{"formula": "WCl6(g) + 3 SiH4(g) → W(s) + 3 SiCl2(g) + 6 H2(g)", "xc": "optB88-vdW//rev-vdW-DF2", "remark": "this method missed its lab check, putting depositions too far uphill", "ΔE_el for the reaction [eV]": 0.93, "reaction Gibbs energy at 200 °C with all gaseous species at partial pressures of 1 bar [eV]": -2.68, "reaction Gibbs energy at 300 °C with all gaseous species at partial pressures of 1 bar [eV]": -3.36, "reaction Gibbs energy at 400 °C with all gaseous species at partial pressures of 1 bar [eV]": -4.05}
{"formula": "amorphous In-Ga-Zn oxide (In:Ga:Zn = 10:1:1)", "case": "In atom (with a share of the trapped electrons; neighbours O at 2.06, 2.15, 2.30 and 2.40 Å; H at 1.75 Å; nearest metal Ga at 3.24 Å; 1.75 Å from the defect) at an O vacancy with one H 2.7 Å away (charge -1; as H on metal; the missing O was bonded to 3 In; the metals nearest to the vacant site are Ga at 1.6 Å, In at 2.1 Å, In at 2.1 Å, In at 2.2 Å and In at 3.9 Å)", "xc": "LAK on r²SCAN geometries", "remark": "such values missed their lab check, which had only other elements; a learned potential made the glass; it may ionize in a larger cell; metals trap two of the electrons, and in HSE06 such forms are almost never as stable as charge +1", "C_Q (e²qQ/h) of ¹¹⁵In [MHz]": -473, "EFG tensor asymmetry": 0.31}
{"formula": "Al3Ru2", "sg": "#139", "case": "migration of the C interstitial, along the [001] axis of most rapid transport, exposed to CH4 and H2 at 1 bar each, treated as a dilute solid solution with no compound precipitation", "xc": "r²SCAN+rVV10 + harmonic transition-state theory on rescaled r²SCAN geometries and vibrations", "remark": "not checked against measurements", "base-10 logarithm of the permeability in atoms per meter per second at 100 °C": -33.5, "base-10 logarithm of the permeability in atoms per meter per second at 400 °C": -6.0, "base-10 logarithm of the permeability in atoms per meter per second at 800 °C": 6.9}
{"formula": "H-free amorphous silicon oxycarbide with 9 at.% C (Si42C10O64 model)", "case": "reaction Si-C + CH3OH → Si-OCH3 + H-C of one molecule with one Si-C bond, Si–C 1.93 Å, one bond taken as typical, target Si linked to 2 O and 2 C, outgoing C linked to 4 Si at 109°/113°/117° to the bond", "xc": "transition-state theory on r²SCAN+rVV10", "remark": "not checked against measurements; the glass is a bond-switching model; other bonds change too; may be several orders of magnitude too high; no tunnelling or back reaction", "log₁₀ k_eff (effective rate per bond in s⁻¹, equilibrium with 1 bar gas, 25 °C)": -53.6}
{"formula": "single Al adatom at an Ni-substituted B-type step of Al(111), with every second edge atom replaced by Ni", "xc": "transition-state theory on RPBE with r²SCAN+rVV10's prefactor", "remark": "the same calculation in r2SCAN+rVV10 missed its lab check on barriers; the adatom is metastable, as it's lower once it enters or rearranges the surface; the clean slab's structure differs between functionals; the added element's arrangement is assumed", "edge-diffusion jump rate per path along the base of the step at 25 °C [s⁻¹]": 1000, "edge-diffusion jump rate per path along the base of the step at 100 °C [s⁻¹]": 90000, "edge-diffusion jump rate per path along the base of the step at 250 °C [s⁻¹]": 1.4e+07, "edge-diffusion jump rate per path along the base of the step at 400 °C [s⁻¹]": 2.4e+08}
{"formula": "SiH2Cl2 adsorbed on Si-terminated PtSi(011) (axes b < a < c) precovered with 4.4 PF3 per nm²", "case": "1.58 nm² cell", "xc": "optB88-vdW//rev-vdW-DF2", "remark": "the same calculation in rev-vdW-DF2 missed its lab check on clean surfaces; the layer has a lower arrangement that the search missed; the search may have missed a lower arrangement of the layer", "adsorption energy ΔE_ads (exothermic negative) [eV]": -0.37, "adsorption energy difference from the bare surface (positive if weaker) [eV]": 0.09}
{"formula": "bare, unpassivated (111) Cu2O", "case": "surface Cu atom (bonded to O; 2.8 Å below the adsorbate-free surface's top heavy atom; one of 4 alike) beside reacted AlMe2Cl (split into CH3AlCl (on Cu and O) and CH3O (with O from the slab, with no bond to the surface)), surface coverage 0.81 nm⁻²", "xc": "HSE06 ΔSCF on r²SCAN+rVV10 geometries", "remark": "its lab check passed, but had no case like this; another termination may be more stable; the surface is metastable, as it has a lower form; its calibration, in a metal, may not carry over; other products may be lower; less sure for a transition metal in a compound", "Cu 2p3/2 binding energy (referenced to the vacuum level of the adsorbate-free surface, calibrated to one measured line) [eV]": 937.68}
{"formula": "MgZn7Se8", "sg": "F-43m", "case": "As on Zn's site, an ordered alloy, on the 4b site with 4 Se neighbours at a mean 2.47 Å", "xc": "HSE", "As–Se nearest-neighbour bond length for charge +2 [Å]": 2.48, "As dopant offset from the lattice site at q = +2 [Å]": 0.01, "As–Se nearest-neighbour bond length for charge +1 [Å]": 2.54, "As dopant offset from the lattice site at q = +1 [Å]": 0.06, "As–Se nearest-neighbour bond length for charge 0 [Å]": 2.58, "As dopant offset from the lattice site at q = 0 [Å]": 0.70}
{"formula": "m-O2Zr", "case": "Fe at the Zr position (FeZr), spin-2 center in the -2 charge state, symmetry close to C1", "xc": "r²SCAN on HSE06 geometries", "total iron spin population [electrons]": 3.70, "total oxygen spin population [electrons]": 0.28, "total zirconium spin population [electrons]": 0.02}
{"formula": "α-Al2O3", "case": "F–H complex (F_O–H_i), spin magnetic moments of 1 and 0 μB in charge states +1 and 0, respectively", "xc": "HSE", "remark": "one charge is never the lowest (negative U); one vibration describes it poorly; such barriers missed their lab check, and real ones can be far lower", "classical e⁻ capture barrier (CCD curve crossing, q_initial = +1) [eV]": 0.60, "electron capture barrier from Marcus theory (initial charge state +1) [eV]": 0.15, "classical barrier for hole capture at charge state 0 (configuration-coordinate diagram) [eV]": 0.18, "Marcus barrier for hole capture in charge state 0 [eV]": 0.11}
{"formula": "an O vacancy with added S near the interface of amorphous Al2O3 on amorphous InGaZnO4", "case": "0.7 Å into the amorphous InGaZnO4 from interface 2", "xc": "HSE", "remark": "one site in one model; the glass itself may hold the carrier; the passivant doesn't stay bonded at the defect; includes a wider rearrangement of the stack; an unsure charge correction; its depth differs with its charge; this method missed its lab check", "ε(+6/0) − E_VBM, a-InGaZnO4 [eV]": 2.31}
{"formula": "product complex of the gas-phase protolysis Hf(N(CH3)2)3Cp + HCOOH → Hf(N(CH3)2)3(HCOO) + CpH", "case": "singlet state", "xc": "r²SCAN-D4//ωB97X-D3(BJ)", "remark": "not checked against measurements", "298 K enthalpy referenced to the isolated reactants [kJ mol⁻¹]": -61.4}
{"formula": "gaseous SnH3(OMe)", "case": "name: trihydrido(methoxo)tin", "xc": "binary-encounter-Bethe (BEB) theory on G0W0 levels//ωB97X-D3(BJ)", "remark": "this method missed its lab check", "maximum total electron-impact ionization cross section [Å²]": 10.0}
{"formula": "aqueous [Ru(C2H6NO)(C2H7NO)(H2O)2]²⁺", "case": "octahedral, doublet, ligand bound by 1 alcohol O, 1 alcohol OH and 2 amine N, protonated at coordinated alcohol O; ligand, in any protonation state: ethanolamine", "xc": "ωB97M-V/SMD//B3LYP-D4 with no outer waters", "Wiberg bond order from Ru to the ligand's alcohol O": 0.80, "minimum Ru–N(amine) Wiberg bond order": 0.47, "greatest Ru–amino N bond order (Wiberg) to the ligand": 0.48, "Ru–OH (ligand alcohol) Wiberg bond order": 0.26, "lowest Wiberg index between ruthenium and an aqua ligand": 0.26, "max Wiberg BO for Ru–aqua bonds": 0.28}
{"formula": "gaseous ZrCl3", "case": "name: zirconium trichloride", "xc": "binary-encounter-Bethe (BEB) theory on G0W0 levels//ωB97X-D3(BJ)", "remark": "not checked against measurements", "maximum total electron-impact ionization cross section [Å²]": 14.7, "electron energy at the ionization cross section maximum [eV]": 68}
{"formula": "GaP (F-43m) at a substitutional Mg doping level of 7.7×10²⁰ cm⁻³ (Ga-site dopant fraction x = 3.12%)", "case": "periodic dopants in charge state q = 0, undoped lattice parameters from r2SCAN", "xc": "r²SCAN", "remark": "the same calculation in HSE06 missed its lab check", "relative change in the optical effective mass due to spin-orbit coupling for the undoped host at the same hole density in the rigid-band approximation [%]": 5}
{"formula": "WCl(a) → W(a) + Cl(a) step on a tetragonal WSi2(112) slab with Si termination and a pre-existing O adlayer of 14.5 atoms per nm²", "case": "in-plane cell area 1.24 nm²", "xc": "optB88-vdW//rev-vdW-DF2", "remark": "this method puts whole depositions too far uphill; the surface itself rearranges; the layer rearranges into a higher form than its reference, and a lower one may exist; an adsorbed state may be short-lived; the layer has a lower arrangement that the search missed; may include a further rebuilding of the surface", "reaction energy relative to isolated adsorbed species, without coadsorbate interactions [eV]": -1.01}
{"formula": "the gas-phase dissociative electron attachment e⁻ + SeMe(NEt2) → SeMe⁻ + NEt2", "xc": "PBE0-D3(BJ)//ωB97X-D3(BJ)", "remark": "not checked against measurements", "thermodynamic energy threshold E_thr at 0 K [eV]": 0.28}
{"formula": "the reaction ScCp2* + AlH(CH3)2Cl* → Sc(CH3)Cp2* + AlH(CH3)Cl* on Al/Sc-terminated Al3Sc(111)", "xc": "harmonic transition-state theory on rev-vdW-DF2", "remark": "this method missed its lab check on barriers; an adsorbate's ring lies on the surface, and has nearly left its metal; only an estimate, as no saddle converged", "log10 of the site-normalized backward rate constant in s⁻¹ at unit coverages, 300 °C": 5.0}
{"formula": "O(2×2)/Ru(0001) surface with hcp-site O at 1/4 ML coverage", "case": "surface Ru atom (bonded to H and 9 Ru; 1.2 Å below the adsorbate-free surface's top heavy atom) beside intact adsorbed SiH2(NHtBu)2, surface coverage 0.57 nm⁻²", "xc": "r²SCAN+rVV10", "remark": "at best metastable, as a reacted form is lower", "d(Ru–H) [Å]": 1.75, "min. Ru-Ru bond distance [Å]": 2.58, "maximum Ru–Ru bond length [Å]": 2.73}
{"formula": "β-Ga2O3", "sg": "#12", "case": "In–vacancy complex (InGa–VO), charge +1, spin 1/2, on the Ga site with 4 O at a mean 1.84 Å and the O site with 3 Ga at a mean 1.91 Å, about Cs symmetry, nucleus: O with 4 Ga at 1.92 to 2.08 Å, 3.99 Å from the atom with the most spin", "xc": "DD-PBE0 on HSE06 geometries", "remark": "this charge is never the stable one; the sign means little, as η is near 1", "¹⁷O NQCC [MHz]": -2.45}
{"formula": "Al2Pt", "sg": "#225", "case": "randomly placed Al vacancies, c = 5.8/100 per lattice site, or 9% relative to Al sites only", "xc": "GGA-PBEsol", "remark": "the lattice partly rebuilt itself on relaxing; a cell changed shape, which a film might not allow", "DOS at E_F [states/(eV atom)]": 0.37}
{"formula": "amorphous In-Ga oxide (In:Ga = 1:5)", "case": "Ga atom (neighbours O at 1.82, 1.82, 1.84 and 1.89 Å; nearest metal Ga at 3.15 Å), defect-free, quenched sample 6", "xc": "LAK ΔSCF on r²SCAN geometries", "remark": "not checked against measurements; a learned potential made the glass", "XPS chemical shift ΔE_b of the Ga 2p level relative to its mean in the defect-free film [eV]": 0.12}
{"formula": "ZB AsIn", "case": "Co at the In position (CoIn), charge state -1, 3 unpaired electrons, free-carrier scattering neglected, defect concentration 1 × 10²⁰ cm⁻³", "xc": "HSE06 (partly with r²SCAN force constants) + T-matrix and Boltzmann transport", "remark": "the same calculation in r2SCAN missed its lab check on dopants that give free carriers; the defect's scattering is probably a little low; leaves out scattering by the defect's spin or reorientation", "lattice thermal conductivity κ_L at 300 K including only the force-constant perturbation of the defect [W/m·K]": 23.8}